crystal & symmetry & theory & result \\
\hline
C18H12F4I2N2 & P-1 & r2SCAN+rVV10 & electron m* at 18° relative to [1−10] 1.2 m0; electron m* at 13° relative to [11−1] 3.5 m0; electron m* at 19° relative to [111] 3.9 m0 \\
tetragonal FeCuLuBaO5 & P4mm, no. 99 & r2SCAN+U & effective hole mass parallel to the ab plane 0.38 m0 \\
Ga2Se3 & I41md & r2SCAN+rVV10 & ab-plane effective electron mass 0.44 m0; electron mass parallel to the c-axis 0.49 m0 \\
VMoGaC & P63mc & r²SCAN & relative change in magnetic moment per unit volumetric strain, (dM/M)/(dV/V) 6.95; bulk modulus (K) 197 GPa \\